Computed values

We ran r2SCAN with hybrid band edges on an a-Sn2Ta2O9/GaN gate stack (remark: a learned potential made the glass) and found that its valence-band offset ΔE_v (barrier for holes) is 1.181 eV.
When NiAl(110) on ReB2(11−20) is calculated with r2SCAN+rVV10, the reversible work per unit area to separate the interface into two free surfaces is 4.17 J/m^2, the work of adhesion (capped at twice the metal surface energy) is 4.00 J/m^2, the contact angle θ is 0 degrees and the equilibrium interfacial distance d_0 is 1.84 Å.
When marcasite-type CuSe2(101)/fluorite-type DyH2(111) is calculated with r2SCAN+rVV10, the work per unit area to separate the interface into two free surfaces is 2.62 J/m^2, the shortest distance across the interface is 2.72 Å and the contact potential is 2.26 eV.
When silver contact on GaAs, Ag(110)/GaAs(110), with carbon on the arsenic site at the interface (2.2×10¹⁴/cm²) is calculated with DFT-r2SCAN (remark: the reference site may not be converged; a lone dopant may differ; an idealized interface; this method failed its lab check on Si and Ge), the interfacial segregation energy relative to bulk GaAs is -0.52 eV.